DFT results

r2SCAN+rVV10 run on Pd_n (n = 2) on O-precovered Mo(110) (½ ML O in threefold hollows, 2×1 periodicity), lowest-energy isomer located, incl. any surface reaction (remark: may include a change of the surface itself; it reacts with the surface, and a lower structure may well be missing) finished: shortest intracluster Pd–Pd distance = 2.94 Å, distance to the nearest surface Mo atom = 2.49 Å, Bader net charge on the supported cluster (positive = electron-deficient) = -0.81 e, net Hirshfeld spin moment of the cluster = 0.0 Bohr magnetons, adhesion energy relative to the free cluster frozen in its supported geometry (positive = bound) = 7.33 eV